{"compound": "IrRhCoNi(11-20) slab", "space_group": "R3m", "system": "5.3 Å thick film", "method": "DFT-HSE06", "remark": "doubtful", "work function [eV]": 4.48}
{"compound": "Y2Ni3TiGe4", "space_group": "P-4m2", "method": "DFT-HSE06", "mean density of states in a window of roughly ±0.4 eV centred on EF [states/eV per atom]": 0.326}
{"compound": "Li9BiSb2(001) slab", "space_group": "Immm", "system": "20.8 Å thick film", "method": "DFT-HSE06", "surface energy σ [J m-2]": 0.57}
{"compound": "Mg3CuAl3Ge2", "space_group": "P31m", "system": "neutral germanium-on-magnesium antisite defect, 27-atom supercell", "method": "DFT-r2SCAN", "mean density of states in a window of roughly ±0.4 eV centred on EF [states/eV per atom]": 0.232}
{"compound": "Sc4Pt2AuAg(11-20) slab", "space_group": "R-3m", "system": "11.7 Å thick film", "method": "DFT (LDA)", "work function [eV]": 3.39}
{"compound": "SrIn5(10-10) slab", "space_group": "P6/mmm", "system": "4.5 Å thick film", "method": "HSEsol", "remark": "doubtful", "work function [eV]": 4.20}
{"compound": "RbGaP", "space_group": "C2/m", "method": "DFT-r2SCAN", "calculated largest eigenvalue gap in the neighborhood of the Fermi level [eV]": 0.756, "calculated energy gap between occupied and unoccupied states [eV]": 0.756}
{"compound": "Pt2Cu3(001) slab", "space_group": "P42/m", "system": "7.6 Å thick film", "method": "HISS", "work function [eV]": 5.21}
{"compound": "MgCdHgS3(010) slab", "space_group": "Imm2", "system": "4.1 Å thick film", "method": "MS-PBEl", "electron affinity χ [eV]": 3.65}
{"compound": "Cs2KRbCa4Bi4", "space_group": "I4mm", "method": "DFT-PBEsol", "calculated electronic band gap [eV]": 1.00}
{"compound": "BaSr2Zn", "space_group": "C2/m", "system": "neutral O interstitial, 32-atom cell, from the pure elements", "method": "DFT-HSE06", "remark": "doubtful: it includes the strain energy of another functional's geometry", "formation enthalpy [eV]": -4.89}
{"compound": "Mg2CoBr6", "space_group": "P-31m", "system": "sheet, 2-layer slab", "method": "r²SCAN+rVV10", "energy of cleavage [J m-2]": 0.21}